Q: What does GGA-PBEsol give for BaScO3 (Pm-3m, #221)?
A: The net magnetic moment is 0.20 μB per atom.

Task: estimate the r²SCAN+rVV10 result for Pb2TeCl2 (P-3m1).
Answer: net magnetic moment 0.00 μB per atom

Q: What does r²SCAN give for Ga2Al4O9 (P-3c1)?
A: The net magnetic moment is 0.00 μB per atom.

Task: estimate the HSEsol result for Hg3In2Se6 (R3, #146).
Answer: net magnetic moment 0.00 μB per atom

Q: What does r²SCAN+rVV10 give for Ba2YGaTe5 (Cmc21, #36)?
A: The net magnetic moment is 0.00 μB per atom.

Task: estimate the r²SCAN result for Hf3Zn3O (Fd-3m, #227).
Answer: net magnetic moment 0.00 μB per atom

Q: What does HSE06+D3 give for rock-salt CaTe?
A: The net magnetic moment is 0.00 μB per atom.

Task: estimate the r²SCAN+rVV10 result for Nb2PtAl3 (P63/mmc, #194).
Answer: net magnetic moment 0.00 μB per atom